First-principles data

Calculations on SrGeP$_2$ in I$\bar{4}$2d, tetragonal with r2SCAN-L yield a calculated band gap of 0.9 eV.
Calculations on V$_6$SnSb in Pm$\bar{3}$, cubic with HSE06 yield a lowest optical phonon at the zone centre (negative if imaginary) of 100.7 cm⁻¹.
Calculations on Na2Mg2AsBi in P4mm with TASK yield a calculated band gap of 2.0 eV.
With PBEsol, we obtain for HfIr$_2$Si$_2$ in I4/mmm, tetragonal (on the lattice of HfNi2Si2) a density of states within about 0.2 eV of the Fermi level of 0.281 states/eV per atom.